First-principles data

Formula & Space group & Case & Method & Remark & Result \\
\hline
A15 Nb$_{3}$Ir & - & Zn at the Ir position, 1 in every 8 substituted & HSE06 & - & substitution energy 2.44 eV \\
orthorhombic MgSiN$_{2}$ & Pna2$_{1}$ & Rh at the Mg position, 1 in every 8 substituted & r²SCAN & - & calculated gap between filled and empty levels 1.138 eV \\
Ca$_{2}$MgS$_{3}$ (11-20) & P-3m1 & 9.7 Å thin film & MS0 & - & electron affinity 1.94 eV \\
TaCoCuAl & F-43m & Rh substituting for Co, 1 in 8 & AM05 & doubtful: it includes the strain energy of another functional's geometry & substitution energy -0.56 eV \\